## adsorbed SiCl4 on clean Pnma NiSi(010), with b the shortest cell edge, associative (non-dissociative) adsorption at 0.89 nm⁻²
r2SCAN+rVV10 results
remark: the thin slab distorts; the surface is metastable, as it has a lower form; at best metastable, as a reacted form is lower in r2SCAN+rVV10
shortest adsorbate Si–surface Si bond length: 2.40 Å
shortest adsorbate–surface Cl–Si distance: 2.36 Å
shortest adsorbate–surface Cl–Ni distance: 2.33 Å
maximum change in Si–Cl bond length upon adsorption: 0.356 Å